First-principles data

When Fm-3m PbSe(100) on P-3m1 SrMg2N2(0001) is calculated with r2SCAN+rVV10, the work of separation (WoS) is 0.75 J m-2, the shortest distance across the interface is 2.42 Å and the interface dipole barrier is 0.78 eV.